Q: What does HSE06+D3 give for orthorhombic Bi4As2S3 (Pnma, no. 62)?
A: The volume is 26.3 Å³/atom.

Task: estimate the r²SCAN result for monoclinic Ba4Zn3Fe2Si3O16 (P21, no. 4).
Answer: largest atomic moment 3.50 μB, magnetisation 0.00 T and lead of parallel spins over the best other order -366 meV per magnetic atom